DFT results

Formula	Case	Method	Remark	Initial-state O 1s core-level binding energy shift relative to the O average in the defect-free film [eV]	Initial-state oxygen 1s core-electron binding energy minus that of the same atom without the defect [eV]
InGaZnO4 (amorphous, low density, 4.75 g/cm³)	O atom (bonded to 1 In, 1 Ga and 1 Zn; 3.08 Å from the defect) at an O vacancy holding one H (charge +1; as H on metal; the missing O was bonded to 2 In and 1 Ga; nearest metals Ga at 1.8 Å, In at 2.3 Å, In at 2.7 Å, Zn at 3.2 Å and In at 3.5 Å)	DFT-r2SCAN	not checked against measurements; a learned potential made the glass; without the cell's charged background, about 0.2 eV higher per unit of positive charge; with the core hole its sign may differ	0.61	0.35